Simulation summary

TaC on InP(110)
functional: r2SCAN with HSE06 band edges
remark: this method failed a lab check: a barrier's change between two contacts on one III–V crystal; this method failed a lab check: a barrier's change between two nitrides or other such compounds on Si or Ge
barrier height Φ_Bn: -0.00160 eV
barrier height Φ_Bp: 1.34 eV

orthorhombic NiSi (111)/tetragonal InGaP₂ (100) [zincblende (110)] stack, coincidence cell 2
functional: r2SCAN+rVV10 with HSE06 band edges
remark: this method failed a lab check: a barrier's change between two metals on one substrate
barrier height Φ_Bn: 1.08 eV
barrier height Φ_Bp: 0.696 eV

hexagonal AuSn (0001)/tetragonal ZrO₂ (100) stack, coincidence cell 4
functional: r2SCAN+rVV10 with HSE06 band edges
remark: this method failed a lab check: a barrier's change between two metals on one substrate
barrier height Φ_Bn: 1.96 eV
barrier height Φ_Bp: 3.73 eV

Gd₅Si₃ contact to Ge (001)
functional: r2SCAN with HSE06 band edges
remark: 4f levels left out
barrier height Φ_Bn: 0.245 eV
barrier height Φ_Bp: 0.408 eV

Pb(111) on SrF2(111) (fluorite structure)
functional: r2SCAN+rVV10 with HSE06 band edges
barrier height Φ_Bn: 3.48 eV

Pnma TiSi(001) on Cmcm Al2TiO5(011)
functional: r2SCAN+rVV10 with HSE06 band edges
remark: this method failed a lab check: a barrier's change between two metals on one substrate
barrier height Φ_Bn: 0.762 eV
barrier height Φ_Bp: 3.96 eV

bcc Nb (110)/monoclinic Y₂SiO₅ (201̄) stack
functional: r2SCAN+rVV10 with HSE06 band edges
remark: this method failed a lab check: a barrier's change between two metals on one substrate
barrier height Φ_Bn: 2.02 eV
barrier height Φ_Bp: 4.54 eV

ScSi contact to SiGe (001)
functional: r2SCAN with HSE06 band edges
barrier height Φ_Bn: 0.532 eV
barrier height Φ_Bp: 0.502 eV

Fm-3m TiN(100) on R-3m Ca2PI(10-14)
functional: r2SCAN+rVV10 with HSE06 band edges
remark: this method failed a lab check: a barrier's change between two metals on one substrate
barrier height Φ_Bn: 0.836 eV
barrier height Φ_Bp: 1.49 eV

tetragonal ZrH₂ (101)/monoclinic HfS₃ (001) stack
functional: r2SCAN+rVV10 with HSE06 band edges
remark: this method failed a lab check: a barrier's change between two metals on one substrate
barrier height Φ_Bn: 0.129 eV
barrier height Φ_Bp: 1.81 eV

Fm-3m TiN(100) on P4/nmm SmSF(001)
functional: r2SCAN+rVV10 with HSE06 band edges
remark: this method failed a lab check: a barrier's change between two metals on one substrate; 4f levels left out
barrier height Φ_Bn: -0.434 eV
barrier height Φ_Bp: 2.47 eV

hexagonal Mg (101̄0)/orthorhombic GdAlO₃ (100) stack, coincidence cell 2
functional: r2SCAN+rVV10 with HSE06 band edges
remark: this method failed a lab check: a barrier's change between two metals on one substrate; 4f levels left out
barrier height Φ_Bn: 2.02 eV
barrier height Φ_Bp: 4.82 eV

fcc Au (110)/rhombohedral SrCN₂ (011̄2) stack
functional: r2SCAN+rVV10 with HSE06 band edges
remark: this method failed a lab check: a barrier's change between two metals on one substrate
barrier height Φ_Bn: 2.63 eV
barrier height Φ_Bp: 1.78 eV

hexagonal Zr (0001)/α-Zn₂SiO₄ (123̄1̄) stack, coincidence cell 3
functional: r2SCAN+rVV10 with HSE06 band edges
remark: this method failed a lab check: a barrier's change between two metals on one substrate
barrier height Φ_Bn: 0.394 eV
barrier height Φ_Bp: 4.46 eV

Pd₂Si contact to ZnSe (110)
functional: r2SCAN with HSE06 band edges
remark: this method failed a lab check: a barrier's change between two contacts on one III–V crystal; this method failed a lab check: a barrier's change between two nitrides or other such compounds on Si or Ge
barrier height Φ_Bn: 1.04 eV
barrier height Φ_Bp: 1.25 eV

monolayer MoSi2N4 on WSi2(110)
functional: r2SCAN+rVV10 with HSE06 band edges
remark: this method failed a lab check: a barrier's change between two contacts, against spectra
barrier height Φ_Bn: 0.402 eV
barrier height Φ_Bp: 1.98 eV

Yb₃Ge₅ contact to InAlP₂ (001)
functional: r2SCAN with HSE06 band edges
remark: this method failed a lab check: a barrier's change between two contacts on one III–V crystal; this method failed a lab check: a barrier's change between two nitrides or other such compounds on Si or Ge
barrier height Φ_Bn: 0.697 eV
barrier height Φ_Bp: 1.53 eV

film of Ni (111) on ZrO₂ (100) (polar orthorhombic hafnia type)
functional: r2SCAN+rVV10 with HSE06 band edges
barrier height Φ_Bn: 1.56 eV
lab value: Ni on ZrO2: Schottky barrier for electrons = 3.2 eV (ALD film on (100) Si, internal photoemission)

hexagonal La (0001)/triclinic Fe₃Al₂Si₃ (001) stack
functional: r2SCAN+rVV10 with HSE06 band edges
remark: this method failed a lab check: a barrier's change between two metals on one substrate
barrier height Φ_Bn: 0.841 eV
barrier height Φ_Bp: 0.163 eV

AuCu3-type TmIn₃ (110)/monoclinic HfO₂ (111̄) stack, coincidence cell 2
functional: r2SCAN+rVV10 with HSE06 band edges
remark: this method failed a lab check: a barrier's change between two metals on one substrate; 4f levels left out
barrier height Φ_Bn: 1.14 eV
barrier height Φ_Bp: 4.52 eV

hexagonal WC (112̄0)/orthorhombic As₂O₅ (110) stack, coincidence cell 4
functional: r2SCAN+rVV10 with HSE06 band edges
remark: this method failed a lab check: a barrier's change between two metals on one substrate
barrier height Φ_Bn: 0.140 eV
barrier height Φ_Bp: 3.65 eV

fcc Ag (110)/orthorhombic Al₂TiO₅ (010) stack
functional: r2SCAN+rVV10 with HSE06 band edges
remark: this method failed a lab check: a barrier's change between two metals on one substrate
barrier height Φ_Bn: 0.485 eV
barrier height Φ_Bp: 4.24 eV

hexagonal NbB₂ (0001)/SiC (111)B [F4̄3m] stack, coincidence cell 2
functional: r2SCAN+rVV10 with HSE06 band edges
remark: this method failed a lab check: a barrier's change between two metals on one substrate
barrier height Φ_Bn: -0.163 eV
barrier height Φ_Bp: 2.39 eV

In contact to InGaP₂ (001)
functional: r2SCAN with HSE06 band edges
remark: this method failed a lab check: a barrier's change between two contacts on one III–V crystal; this method failed a lab check: a barrier's change between two nitrides or other such compounds on Si or Ge
barrier height Φ_Bn: 0.941 eV
barrier height Φ_Bp: 0.792 eV